Simulation summary

| Formula | Case | Theory | Remark | Segregation energy from a substitutional site in bulk CoSi2 (negative if bound) [eV] |
|---|---|---|---|---|
| P_Co substitution at the CSL Σ5 (310)[001] symmetric tilt boundary in CaF2-structured CoSi2 | on a Co site at a distance of 1.3 Å from the grain boundary plane, 1 solute atom per 0.89 nm² of boundary | r²SCAN | not checked against measurements | 0.22 |